| Crystal | Space group | Case | Theory | Mean atomic volume [Å³/atom] |
|---|---|---|---|---|
| Mg2Y2Au2AgZn | P-4m2 | - | rVV10 | 21 |
| CaZn2Se3 | P3m1 | - | PBEsol | 26 |
| AlAsSiSe | P3m1 | +2% uniaxial strain along [11-20] | r2SCAN+D3(BJ) | 24 |
| ordered In0.75Al0.25As | Pmm2 | - | r2SCANh | 27 |
| HfTa2N | P4/nmm | - | PET-OMat-S (machine-learned potential) | 15 |
| YScIn2N4 | P4/mmm | - | optB86b-vdW | 13 |
| ordered AlAs0.75Sb0.25 | Pmm2 | -0.5% biaxial strain in the (001) plane | GFN1-xTB (tight binding) | 22 |
| MgHfPd2 | Fm-3m | - | SevenNet-0 (machine-learned potential) | 17 |